First-principles data

Within DFT (PBEsol), the band of the Si-H stretch of SiH3 bonded to Si (the higher in wavenumber of 2 such; 2 modes per cell) at the reacting site after the step Si2H6(g) → Si2H5* + H* (at the two atoms of one dimer (bare Si and bare Si)) on clean Si0.5Ge0.5(001)-2×1 (2.5 nm² cell) (remark: not checked against measurements; the product may have lower forms; rough, from few k-points) is found to have an integrated IR absorption intensity per cell, summed over both in-plane polarisations of 31 km/mol.

the reaction (Cp)* → cyclo[CCHCHCHCH]* + H* on Si-terminated NiSi2(111) precovered with 15.6 Si per nm² (periodic surface cell of 1.15 square nanometres) was studied in r2SCAN+rVV10//rev-vdW-DF2 (remark: the same calculation in rev-vdW-DF2 missed its lab check on clean surfaces' barriers; the barrier may be too high, as the path starts above the reactants' lowest state; the surface itself rearranges), where its ETS(covered) − ETS(clean), both relative to the gas phase equals 0.70 eV.

Mg on B's site next to a vacancy of N in BN [F-43m] (charge -1, spin 1/2, about Cs symmetry, nucleus: B with 4 N at 1.54 to 1.57 Å, 2.45 Å from the atom with the most spin, mean of 2 alike) was studied in HSE06 hybrid DFT, where its nuclear quadrupole coupling constant of ¹¹B equals -0.21 MHz, its asymmetry parameter η equals 0.52, its Voronoi spin population of the atom equals 0.019 electrons, its local s-channel spin population (PAW-sphere projection) equals 0.004 electrons and its p contribution to the site's PAW-sphere spin magnetisation equals 0.011 electrons.

Within r2SCAN meta-GGA, extra O atom at an interstitial site near the amorphous Al2O3/amorphous SiO2 interface (5.5 Å into the amorphous SiO2 from interface 1, bonded to 2 Si at charge +1, bonded to 2 Si at charge -2, Fermi level at the VBM of amorphous Al2O3, against O2 molecules) (remark: one site in one model; the defect moves or rebonds away from this site; not converged with the cell's size; not checked against measurements) is found to have a defect formation energy in charge state +1 of 1.15 eV and a defect formation energy in charge state 0 of 0.71 eV.

Within HSE06 on r2SCAN geometries, an O atom (bonded to 1 In, 1 Ga and 2 Zn; 3.32 Å from the defect) at an O vacancy holding two H (charge 0; as two H on metals; the missing O was bonded to 4 Zn; nearest metals Zn at 1.8 Å, Zn at 2.1 Å, Zn at 2.4 Å, Zn at 2.8 Å and Ga at 3.4 Å) in amorphous InGaZnO_x (In/Ga/Zn molar ratio 1/3/6) (remark: such values missed their lab check; a learned potential made the glass) is found to have a C_Q (e²qQ/h) of ¹⁷O of -3.56 MHz.

a single Os adatom on Ti(0001) was studied in RPBE (remark: the same calculation in r2SCAN+rVV10 missed its lab check on barriers), where its minimum activation energy for surface diffusion by hopping equals 0.273 eV.

The etch step ClF3(g) → Cl (on 1 Ta) + 3 F (each on 1 Ta) (ClF3 breaking its Cl-F bond) on bare cubic TaN(100), distorted (in-plane supercell area: 1.54 nm2) was studied in rev-vdW-DF2//r2SCAN+rVV10 (remark: not checked against measurements; its electronic state is in doubt; the ideal slab's distortion is peculiar to this cell), where its reaction energy from the separated reactants to the product equals -14.19 eV.

SiH3CH3* on Co/Si-terminated CoSi(100) with 1.9 EtCp/nm² (periodic surface cell of 1.56 square nanometres) was studied in rev-vdW-DF2 (remark: it may split as it lands), where its closest Si(ads)–Co(surf) contact equals 2.30 Å, its shortest Si_ads–Si_surf distance equals 2.74 Å, its closest H(ads)–Co(surf) contact equals 1.50 Å, its d(C–H) in the adsorbate equals 1.10 Å, its d(C–Si) in the adsorbate equals 1.89 Å and its maximum Si–H bond distance in the adsorbate equals 1.84 Å.

Within HSE06 (relaxed in HSE06), interstitial F in amorphous InGaZnO4 of low density (5.24 g/cm³) (mean over sites) (remark: a learned potential made the glass; not checked against measurements; a lower hop is often missed; one hop doesn't show how mobile it is) is found to have a lowest barrier to a single site-to-site hop of F, q = -1 of 0.91 eV.

titanium-doped 2H-WSe2 (P63/mmc) at a doping level of 6.7×10²⁰ atoms/cm³ (4.17% W-site substitution) (bulk layered compound, periodic impurities in the neutral charge state, lattice vectors from r2SCAN+rVV10 before doping, SOC off) was studied in r2SCAN on r2SCAN+rVV10 geometries (remark: the same calculation in HSE06 missed its lab check), where its calculated carrier-induced bandgap shift at matched hole density (undoped host, uniform neutralising background) equals 0.013 eV.

Within harmonic transition-state theory on optB88-vdW//rev-vdW-DF2, the reaction Ni(dmap)2* → Ni(CH3N(CH3)CH2C(CH3)O)(dmap)* + H* on Al/Ni-terminated NiAl(110) precovered with 1.8 CH3CH(CH2)CH3 per nm² (1.64 nm² cell, dmap: 1-dimethylamino-2-propoxide) (remark: the same calculation in rev-vdW-DF2 missed its lab check on clean surfaces' barriers; the barrier may be far too high, as the path may not begin at the reactant's lowest pose; may be too fast, as any rise to the separated fragments isn't counted) is found to have a 200 °C forward rate constant, log10(k/s⁻¹) of -3.2, a 300 °C forward rate constant, log10(k/s⁻¹) of -0.4 and a 400 °C forward rate constant, log10(k/s⁻¹) of 1.6.

Within HISS, a near-interface Si dangling bond with three C back-bonds at SiO2 on both polar faces of 4H-SiC, in model 3 (0.6 Å into the 4H-SiC from interface 1, the Si face, (0001), of 4H-SiC against SiO2, total charge 0, reaction: Si• + H2 → Si-H + H) (remark: one path at one site in one model; the same calculation in HSE06 missed its lab check) is found to have a reaction energy at infinite separation of reactants and products of 0.59 eV.

The reaction O-Nb(OEt)4* + H2O → O-Nb(OH)(OEt)3* + EtOH (co-reactant's ligand exchange; following O-H* + Nb(OEt)5 → O-Nb(OEt)4* + EtOH; the grafted Nb is bonded to one O and one OH of the surface) on α-cristobalite SiO2(101) slab with 4.9 single Si–OH groups per square nanometer of surface (computational cell spanning 1.63 nm^2) was studied in HSE06-D3(BJ)//r2SCAN+rVV10 with a ωB97M-V cluster correction (remark: r2SCAN+rVV10 missed its lab check on barriers; the path ends above the lowest product, and the step's own rise may be far lower), where its overall ΔE‡ including the desorption step (greatest rise from any state to any that follows it) equals 1.36 eV.

extra O atom at an interstitial site near the amorphous Al2O3/amorphous InGaZnO4 interface (6.0 Å into the amorphous InGaZnO4 from interface 2, bonded to 2 O at charge +2, bonded to 1 Ga + 3 In + 1 Zn at charge -2, Fermi level at the VBM of amorphous InGaZnO4, against O2 molecules) was studied in r2SCAN meta-GGA (remark: one site in one model; includes a wider rearrangement of the stack; not converged with the cell's size; not checked against measurements), where its defect formation energy in charge state +2 equals 0.44 eV and its defect formation energy in charge state -2 equals 2.60 eV.

Within r2SCAN+rVV10, the band of the bend of CH bonded to two C and Ru (mixed with the C-C stretch of CH bonded to two C and Ru; the 4th highest in wavenumber of 6 such; 2 modes per cell) at the reacting site after the step RuCp2 → Ru(C5H5)* + C5H5* on bare Ir(111) (1.0 nm² cell) (remark: the product may have lower forms) is found to have a fraction of the band's vibrational character from the assigned motion of 54 %.

An O atom (bonded to 3 In and 1 Ga; 2.75 Å from the defect) at an O vacancy (charge +2; the missing O was bonded to 2 In and 1 Ga; nearest metals Ga at 2.0 Å, In at 2.3 Å, In at 2.5 Å, Ga at 2.7 Å and In at 3.0 Å) in amorphous indium-gallium oxide (2:1 In:Ga) was studied in r2SCAN meta-GGA (remark: not checked against measurements; a learned potential made the glass; without the cell's charged background, about 0.2 eV higher per unit of positive charge; with the core hole its sign may differ), where its O 1s binding energy shift in the initial-state approximation, relative to the O mean in the pristine film equals 0.46 eV and its initial-state ΔBE(O 1s) vs. the same atom without the defect equals 0.28 eV.